Computed values

| crystal | space group | theory | remark | relative energy vs. the F222 polymorph [meV atom⁻¹] |
|---|---|---|---|---|
| rhombohedral intermetallic PbSn | R3̄m, rhombohedral | DFT-PBEsol | doubtful | -48.69 |